Computed values

1. oxygen vacancy near the interface of silicon (001) with HfSiO4, 7.4 Å deep in amorphous HfSiO4, measured from interface 2, the lower (001) face of Si, at a site with 1 Hf and 1 Si nearest neighbours: r2SCAN (remark: one site in one model; shallow levels aren't counted; a lower structure may be missing) energetically favored charge state with EF at the VBM of silicon 2 e, q at EF = E_CBM of Si 0.00 e